Simulation summary

* 1T-hafnium diselenide in P-3m1: PBE+D3(BJ) (remark: without LO-TO splitting) highest-frequency Γ mode without LO–TO splitting 219 1/cm
* Pb$_3$SnNb$_2$O$_9$ in P-3m1: SevenNet-l3i5 (machine-learned potential) (remark: without LO-TO splitting) highest-frequency Γ mode without LO–TO splitting 745 1/cm
* Zr$_5$C$_2$N$_3$ in R-3m: DFT (PBE) (remark: doubtful: it includes the strain energy of another functional's geometry) E$_{form}$ -1.4 eV atom⁻¹
* Ge$_2$VBiS$_5$ in P3m1, at 3 gigapascals: r²SCAN+rVV10 maximum spin magnetic moment on a single atom 1.929 μ_B
* Al2PAs in P-4m2: HSE06 hybrid DFT calculated band gap E$_g$ 2.1 eV
* perovskite-type Mn$_4$C: TPSS (remark: doubtful) electronic density of states near the Fermi level (within about 0.2 eV) 0.725 states/eV per atom, maximum spin magnetic moment on a single atom 3.507 μ_B
* AuAg$_2$CuIn$_{12}$ in Pmm2: r2SCAN meta-GGA lattice parameter a 4.682 Å, unit-cell parameter b 5.974 Å, lattice parameter c 14.00 Å, volumetric mass density 7.863 g/cm^3, ⟨d$_{NN}$⟩ 2.788 Å, distance from gold to the closest atom in its first coordination shell 2.785 Å
* In3GaAlSb5 in P1, P1 order with 40% unlike pairs: PET-OMat-S (machine-learned potential) atomic volume 34 Å3/atom